First-principles data

Within rev-vdW-DF2, the elementary step *Al(CH3)2 + *WOCl4 → *Al(CH3)2Cl + *WOCl3 on the W(110) surface (remark: the saddle is only one stage's, and another may be higher; the barrier may be too low, as DFT didn't follow the whole path; DFT didn't follow the whole path) is found to have a stretched W-Cl bond length in the TS geometry (bond breaking) of 3.19 Å, a TS Al···Cl distance (bond formation) of 2.22 Å, an absolute value of the transition-state imaginary frequency, frozen slab of 23 cm^-1, a total net Bader charge of the adsorbed species in the TS geometry of -1.86 e and a ZPE correction to the forward barrier of -0.02 eV.
Within rev-vdW-DF2, dissociation of adsorbed WOCl2 into WOCl* and Cl* on Si-terminated t-WSi2(112) (tetragonal) is found to have a stretched W-Cl bond length in the TS geometry (bond breaking) of 3.07 Å, an absolute value of the transition-state imaginary frequency, frozen slab of 68 cm^-1, a total net Bader charge of the adsorbed species in the TS geometry of -1.75 e and a ZPE correction to the forward barrier of -0.01 eV.